clean Mo(110) surface, surface Mo atom (bonded to H and 10 Mo; level with the adsorbate-free surface's top heavy atom; one of 3 alike) beside reacted HI (split into I (on Mo) and H (on Mo)), θ = 0.89 nm⁻² by r²SCAN on r²SCAN+rVV10 geometries (remark: other products may be lower) => Bader charge on Mo in the ground state 0.08 e, final-state Bader charge of Mo, including the core-hole charge -0.35 e
free pair of neutral rhodium and cadmium atoms, lowest-energy state found, classical scattering from the repulsive branch, as a function of c.m. collision energy by scalar-relativistic LDA (remark: not checked against measurements) => diffusion cross-section Q⁽¹⁾ at E = 100 eV 5.08 Å², diffusion cross-section Q⁽¹⁾ at E = 300 eV 3.27 Å², diffusion cross-section Q⁽¹⁾ at E = 1000 eV 1.85 Å², diffusion cross-section Q⁽¹⁾ at E = 3000 eV 1.02 Å²
gas-phase ion-pair formation e⁻ + Ga(MeCp)Me → Ga(MeCp)⁺ + CH3⁻ + e⁻ by r²SCAN-D4//ωB97X-D3(BJ) (remark: not checked against measurements) => thermochemical threshold Eth(0 K) 8.29 eV
Ti–N bond cleavage in Ti(OH)3-NHTi(OH)3 (a cluster model of the oxidized titanium nitride surface) by Cl⁻ in aqueous solution, 3 additional explicit water molecules, 1 M etchant, pathway in which the metal first binds the incoming group by LC-ωPBE-D3(BJ)/SMD//B3LYP-D4 (remark: this method missed its lab check; includes the metal's uptake of water; the metal may hold too few waters; forms with a further bridge, which can be much lower, were left out) => Gibbs energy ΔG of the post-reactive complex relative to the reactants at infinite separation (25 °C) -61.3 kJ mol⁻¹
SiO2/4H-SiC(1-100) stack, Si atom (bonded to 4 O at 1.61 to 1.62 Å; 4.6 Å into the amorphous SiO2 from the interface) in a stack by HSE06 ΔSCF (remark: atoms' shifts narrowly missed their lab check; one small model of the interface; the frozen core made Si's shifts 12% too large in test molecules; includes this model's interface dipole) => Si 2p BE shift (reference: mean peak position inside the 4H-SiC) 2.48 eV
CaF2 (Fm-3m), fluorite structure, uniaxial tension along [110], all other stress components relaxed by r²SCAN (remark: past the first instability in r2SCAN) => stored elastic energy at 27.5% elongation 194.0 meV per atom, stored elastic energy at 30% elongation 218.4 meV per atom, stored elastic energy at 32.5% elongation 242.4 meV per atom
Sn-doped polar orthorhombic Hf0.5Zr0.5O2 (Pca2₁) with Sn on 6.25% of cation sites, (001) thin film under +2% biaxial strain, one quasirandom Hf15Zr15Sn2O64 supercell by r²SCAN+rVV10 (remark: not checked against measurements) => lattice constant a 5.360 Å, lattice parameter b 5.137 Å, c lattice parameter 5.016 Å
non-crystalline In–Ga–Zn oxide with [In]:[Ga]:[Zn] = 10:1:1, O atom (bonded to 2 In and 2 Zn; 3.38 Å from the defect) at an O vacancy (charge 0; the missing O was bonded to 2 In and 1 Zn; nearest metals In at 1.7 Å, In at 1.9 Å, Zn at 2.1 Å, In at 3.4 Å and In at 3.5 Å) by r²SCAN (remark: not checked against measurements; a learned potential made the glass; it may ionize in a larger cell; with the core hole its sign may differ) => initial-state O 1s core-level binding energy shift relative to the O average in the defect-free film -0.18 eV, initial-state oxygen 1s core-electron binding energy minus that of the same atom without the defect 0.09 eV